Simulation summary

According to r2SCAN, a neutral Cd vacancy (site 1 of 7) in Cd7S2Te5 [R3m] (42-atom cell, from the pure elements) has an E_f of 3.01 eV.
According to r2SCAN, a neutral vanadium-site vacancy in V3Cr5 [Im-3m] (Cr-rich environment, 32 atoms per supercell) has an E_f of 4.50 eV.
At the r²SCAN+rVV10 level, a neutral Rh vacancy (site 1 of 3) in Mo3Rh5 [Amm2] (32-atom cell, Mo-rich) shows an E_f of 2.50 eV.
At the PBEsol level, a neutral Ag vacancy (next to 7 Ag and 3 Se) in CsAg3Se2 [C2/m] (36-atom cell, from the pure elements) shows an E_f of 0.60 eV.
At the r²SCAN+SOC level, a neutral niobium-site vacancy in Nb3Pd [Pm-3n] (Nb-rich environment, 32 atoms per supercell) (remark: doubtful: it includes the strain energy of another functional's geometry) shows an E_f of 2.47 eV.
According to MACE-MPA-0 (machine-learned potential), a neutral Al-on-P antisite in In2Al2PAs3 [Amm2] (32-atom cell, from the pure elements) has an E_f of 2.11 eV.
According to SevenNet-0 (machine-learned potential), a neutral gallium-site vacancy (site 2 of 3) in Sr2Ga3 [Cmcm] (Sr-rich environment, 50 atoms per supercell) has an E_f of 0.40 eV.
According to MACE-MPA-0 (machine-learned potential), a neutral arsenic self-interstitial in Rb2As3 [Fmmm] (As-rich environment, 30 atoms per supercell) has an E_f of 0.74 eV.